Formula & Symmetry & System & Theory & Remark & Magnetization M [Bohr magnetons per atom] & lab value \\
\hline
Fe7Sn7F34 (iron tin fluoride) & C2/m & with the lattice vectors of Fe7Pb7F34 & r2SCAN+rVV10 & - & 0.71 & - \\
Sr-Mn-Pb compound SrMnPb & P4/nmm & - & r²SCAN & not the ground state & 1.54 & - \\
Fe-Ru-Sn compound FeRu5Sn6 & C2/m & - & r²SCAN & - & 0.48 & - \\
thortveitite-type manganese pyrovanadate & - & - & r2SCAN+rVV10 & - & 0.91 & - \\
Mn3Cu3Se8 (manganese copper selenide) & R-3m & ↑↑↓ spin order & HSE & - & 0.14 & - \\
Mn-Ir-Sn compound MnIr2Sn4 & R-3m & - & DFT-LDA & not the ground state & 0.43 & - \\
TbNiC2 & Amm2 & - & MS-B86bl & - & 1.49 & - \\
Ti-Cu-Al compound TiCu2Al & P4/mmm & - & HSE & - & 0.26 & - \\
MgTaCo4Ga2 & P4/mmm & +2.25% uniaxial strain along [110] & DFT-LDA & - & 0.00 & - \\
Cd-Mn-Pd compound Cd4MnPd5 & P4/mmm & magnetic moments reversed on every other (110) plane & GGA-PBEsol & - & 0.00 & - \\
FeCo3Pd & P-1 & P-1 order with 75% unlike pairs & HSE12 & - & 1.88 & - \\
Ni2FeGaN (nickel iron gallium nitride) & P4/mmm & - & PBEsol+SOC & - & 0.39 & - \\
Cr-Rh-Sn compound CrRh2Sn & I4/mmm & - & MS0 & - & 0.00 & - \\
Ba3Ta2CrO9 (barium tantalum chromium oxide) & P-3m1 & uniaxial strain ε = -2% along [0001] & HSE & - & 0.13 & - \\
Fe5Co2Ni5 & C2/m & +2.25% shear strain between [010] and [001] & HSEsol & - & 1.88 & - \\
Fe-Ni compound Fe3Ni5 & R-3m & (0001) biaxial strain, ε = -0.8% & r²SCAN & - & 1.49 & - \\
CaRhF6 (calcium rhodium fluoride) & R-3 & - & optB86b-vdW & - & 0.12 & - \\
MnTe2 & Cmce & - & DFT-LDA & - & 0.75 & - \\
MnCuSn & Pnma & - & r²SCAN & - & 1.25 & - \\
Mn-Pd-Li compound MnPd2Li & Fm-3m & with the lattice vectors of MnPd2Ga & TM & - & 1.14 & - \\
Pt-Pd-Ni compound Pt4PdNi5 & P4/mmm & - & HSEsol & - & 0.72 & - \\
CrTi2SiC4 & P3m1 & - & HSE12s & - & 0.25 & - \\
Fe-Pt-Pd compound Fe4PtPd & F-43m & - & BEEF-vdW & - & 1.70 & - \\
Mn3Se4 (manganese selenide) & P6_3/m & FM & GGA-PBEsol & - & 1.22 & - \\
CsTlRuBr6 (cesium thallium ruthenium bromide) & P4_2/mmc & - & HSE & - & 0.22 & - \\
Nb-Co-Pt compound NbCo4Pt & F-43m & (001) biaxial strain, ε = +3% & GAM & - & 1.08 & - \\
ε-cobalt & P4_132 & (110) biaxial strain, ε = -1.5% & GGA-PBEsol & - & 1.60 & unstrained Co (P63/mmc): saturation moment per atom = 1.716 μB \\
Ni-Cu-Zn compound Ni2Cu2Zn & R-3m & - & GGA-PBEsol & - & 0.15 & - \\
Mn-Mg-Ga compound Mn2Mg5Ga & Pbam & - & HSE & - & 1.04 & - \\
U-Hg compound UHg2 & P6/mmm & - & GGA-PBEsol & - & 1.06 & - \\
Mg7NiO8 (magnesium nickel oxide) & P4/mmm & - & OFR2 & - & 0.12 & - \\
Sc-Rh-Co compound Sc3RhCo2 & I4/mmm & pressure: 4.5 GPa & BEEF-vdW & - & 0.04 & - \\